First-principles data

I_ad on the Al-terminated RuAl(100) slab already carrying 20.5 O adatoms per nm², 1.07 nm² cell; rev-vdW-DF2 (remark: the surface itself rearranges; the layer rearranges into a lower form than its reference; may include a further rebuilding of the surface); net QTAIM charge on the adsorbate -0.63 e; Δφ on adsorption -0.16 eV; ω_max of the adsorbate (harmonic) 137 cm⁻¹